Computed values

At the MACE-MPA-0 (machine-learned potential) level, trigonal SrRu2O6 [P-31m] shows a volume of 15 Å³ per atom.

According to LDA, Mg2SSe [R-3m] (-3% biaxial strain in the (0001) plane, other dimensions held) has a computed band gap of 1.8 eV.